Sc2In3AlN6 (Amm2)
functional: revTPSS
calculated smallest valence-to-conduction band gap at the same k-point: 1.614 eV